DFT results

trigonal SnTe₂ (tin telluride) in #164, neutral Te interstitial (Teᵢ), 27-atom cell, Te-rich / PBEsol (remark: doubtful: the cell, or its vacuum, may be too small for this result) / E_form 1.79 eV
orthorhombic Pb5 S4 Te1 in #71, neutral S vacancy defect (Vac_S) (site 2 of 2), 30-atom cell, from the pure elements / HSE06 (remark: doubtful: it includes the strain energy of another functional's geometry) / E_form 2.33 eV
triclinic Ge7 Si5 Sn2 in #1, neutral Ge vacancy defect (Vac_Ge) (site 7 of 7), 28-atom cell, from the pure elements / PBEsol / E_form 1.88 eV
Y2IrNi in P4/mmm, neutral Ir-on-Ni antisite, 32-atom cell, from the pure elements / HSE06 (remark: doubtful: it includes the strain energy of another functional's geometry) / E_form -1.04 eV
rhombohedral Nb₃WVC₅ (niobium tungsten vanadium carbide) in #160, neutral Nb on the vanadium site (Nb_V), 40-atom cell, from the pure elements / r2SCAN-L (remark: doubtful: it includes the strain energy of another functional's geometry) / E_form -0.40 eV
IrSn4 in C2/m, neutral Ir vacancy, 30-atom cell, Ir-rich / HSE06 (remark: doubtful: it includes the strain energy of another functional's geometry) / E_form 2.22 eV
Nb2Mo3 in R-3m, neutral B interstitial, 35-atom cell, Nb-rich / SevenNet-0 (machine-learned potential) / E_form 0.16 eV
hexagonal Lu-Rh compound Lu₅Rh₃ in #193, neutral Lu vacancy defect (Vac_Lu) (3-fold site), 32-atom cell, Rh-rich / OFR2 (remark: doubtful: it includes the strain energy of another functional's geometry) / E_form 1.42 eV
monoclinic As1 Nb3 P3 Ta1 in #8, neutral As on the Nb site (As_Nb) (site 1 of 6), 32-atom cell, from the pure elements / LDA (remark: doubtful: it includes the strain energy of another functional's geometry) / E_form 4.29 eV
monoclinic Ga1 In7 P7 Sb1 in #8, neutral Sb on the P site (Sb_P) (site 5 of 7), 32-atom cell, from the pure elements / HSE06 (remark: doubtful: it includes the strain energy of another functional's geometry) / E_form 0.75 eV
orthorhombic C1 Si4 in #44, neutral Si vacancy defect (Vac_Si) (site 3 of 5), 30-atom cell, C-rich / MACE-MPA-0 (machine-learned potential) (remark: doubtful: it relaxed to a cell whose proportions differ from the given one's by over 8%) / E_form 0.65 eV
Rb2AsOF5 in I4mm, neutral Rb vacancy, 36-atom cell, from the pure elements / MACE-MPA-0+D3(BJ) (machine-learned potential) / E_form 4.61 eV
triclinic Al1 P1 S1 Se3 in #1, neutral S vacancy defect (Vac_S), 36-atom cell, from the pure elements / HSE06 / E_form 1.77 eV
MgZrGa2 in P4/mmm, neutral Zr-on-Mg antisite, 32-atom cell, from the pure elements / r2SCAN+D3(BJ)-ATM / E_form 0.23 eV
tetragonal Cu-Ti-Bi compound CuTi₂Bi₃ in #115, neutral Bi on the Ti site (Bi_Ti), 24-atom cell, from the pure elements / MACE-MPA-0 (machine-learned potential) / E_form 1.17 eV
hexagonal CoMoP₂ (cobalt molybdenum phosphide) in #194, neutral Co on the P site (Co_P), 32-atom cell, from the pure elements / PBEsol (remark: doubtful) / E_form 3.02 eV